compound  space group  functional  formation energy per atom [eV atom⁻¹]
CoCu2  Fm-3m, no. 225  PET-OMat-S (machine-learned potential)  0.67